MgZnGaAl2 in I4mm, #107
functional: r2SCAN
lattice parameter a: 3.986 Å
c-axis length: 11.31 Å
crystallographic density D_x: 3.942 g/cm3
mean distance to the closest neighbouring atom: 2.583 Å

La2Pd4Al3Si in P-4m2, #115, +1.6% biaxial strain parallel to (100)
functional: PET-MAD-S 1.6 (machine-learned potential)
atomic volume: 19.6 Å^3/atom